Calculated properties

Formula	Symmetry	Case	Method	Remark	Result
hexagonal CrSi2	-	Au_{Si}, 1/18 substitution	AM05	doubtful	net magnetic moment of the simulation cell (spin only) 0.003 μ_B; maximum atom-resolved spin moment 0.001 μ_B
Ti2Sn	P63/mmc	Bi substituting for Sn, 1 in 12	DFT-PBEsol	doubtful: the average over energy may be far from the value at the Fermi level itself, and can even change the other way	electronic DOS in a window of about ±0.4 eV centered on the Fermi energy 0.944 states/eV per atom
InAgP2Se6	P-31c	2D form, 1L nanosheet	r2SCAN+D3(BJ)	-	E_vac − E_CBM 4.25 eV
MnFe9Co2	P4/mmm	neutral Mn-on-Fe antisite (site 4 of 4), 24-atom cell	DFT-r2SCAN	-	electronic DOS in a window of about ±0.4 eV centered on the Fermi energy 0.674 states/eV per atom; spin polarization around the Fermi energy -54.05 %; net magnetic moment of the simulation cell (spin only) 62.69 μ_B; maximum atom-resolved spin moment 3.413 μ_B